{"formula": "β-Si3N4(0001) with 6.0 OH and 6.0 NH per nm², carrying the product of Mo(CO)6 → Mo(CO)5* + CO", "case": "reaction Mo(CO)5* + H2 → Mo(CO)5(H2) (which leaves the surface), surface cell area 1.50 nm², p = 10 Pa", "xc": "transition-state theory on r2SCAN+rVV10", "remark": "not checked against measurements; the saddle may be that of another motion; the slab has a lower form", "log10 of the net rate per site in s⁻¹ at 150 °C, ignoring competing reactions": -2.8, "log10 of the net rate per site in s⁻¹ at 250 °C, ignoring competing reactions": -1.4, "log10 of the net rate per site in s⁻¹ at 350 °C, ignoring competing reactions": -0.4, "log10 of the net rate per site in s⁻¹ at 450 °C, ignoring competing reactions": 0.3}
{"formula": "bare ruthenium(0001)", "case": "reaction CoCp(CO)2 → Co(C5H5)(CO)* + CO* (CoCp(CO)2 = dicarbonyl(cyclopentadienyl)cobalt) at a full inhibitor layer of butanethiol (bound by BuSH → C4H9S* + ½ H2; 5.7 per nm²), surface cell area 1.57 nm², p = 10 Pa", "xc": "transition-state theory on optB88-vdW//r2SCAN+rVV10", "remark": "not checked against measurements; a spectator ligand has slipped on or left its metal; the inhibitors move aside, over an unknown barrier; the product can fall back, so it assumes a further step that takes 1 s; the top may be a constrained point on the way into the layer; with estimated vibrations", "log10 of the net rate per site in s⁻¹ at 150 °C, ignoring competing reactions": -38.7, "log10 of the net rate per site in s⁻¹ at 250 °C, ignoring competing reactions": -34.1, "log10 of the net rate per site in s⁻¹ at 350 °C, ignoring competing reactions": -31.0}
{"formula": "amorphous HfO₂ surface with an OH density of 6.7 nm⁻²", "case": "reaction AlMe3 → AlMe2* + Me* (AlMe3 = trimethylaluminium), surface cell area 1.19 nm², p = 10 Pa", "xc": "transition-state theory on r2SCAN+rVV10", "remark": "this method missed its lab check on sticking probabilities; one patch of a glass that a learned potential made; the product can fall back, so it assumes a further step that takes 1 s; with estimated vibrations", "log10 of the net rate per site in s⁻¹ at 150 °C, ignoring competing reactions": 1.0, "log10 of the net rate per site in s⁻¹ at 250 °C, ignoring competing reactions": 0.7, "log10 of the net rate per site in s⁻¹ at 350 °C, ignoring competing reactions": -1.3, "log10 of the net rate per site in s⁻¹ at 450 °C, ignoring competing reactions": -3.2}
{"formula": "amorphous SiO2 with 4.1 OH per nm²", "case": "reaction O-H* + Hf(MeCp)2Me(OMe) → O-Hf(MeCp)2(OMe)* + CH4 (Hf(MeCp)2Me(OMe) = methoxo(methyl)bis(methylcyclopentadienyl)hafnium) at a full inhibitor layer of acetic acid (bound by AcOH + OH* → C2H3O2* + H2O; 3.4 per nm²), less one molecule per cell,, 1.45 nm² cell, gas at 10 Pa", "xc": "transition-state theory on ωB97M-V//r2SCAN+rVV10", "remark": "not checked against measurements; one patch of a glass that a learned potential made; the slab has a lower form; with estimated vibrations", "log10 of the net rate per site in s⁻¹ at 150 °C, ignoring competing reactions": -2.8, "log10 of the net rate per site in s⁻¹ at 250 °C, ignoring competing reactions": -2.6, "log10 of the net rate per site in s⁻¹ at 350 °C, ignoring competing reactions": -2.5}